Computed values

## SrCaTi2Ge2O10 (P21)
r2SCAN meta-GGA results
electron mass 2° off the c-axis: 0.93 m_e
electron effective mass along b: 2.1 m_e
electron effective mass at 2° from the normal to the bc plane: 2.8 m_e

## NaFeInF6 (P4_2nm)
r2SCAN+U results
electron effective mass in the ab plane: 0.59 m_e
electron effective mass along c: 0.56 m_e

## HgZn3O4 (Pmn21)
r2SCAN meta-GGA results
electron m* (∥ a): 0.060 m_e
electron effective mass along b: 0.073 m_e
electron effective mass along c: 0.095 m_e

## CsPt2S3 (R-3m)
r2SCAN+rVV10 results
electron effective mass in the ab plane: 0.42 m_e
electron effective mass along c: 1.3 m_e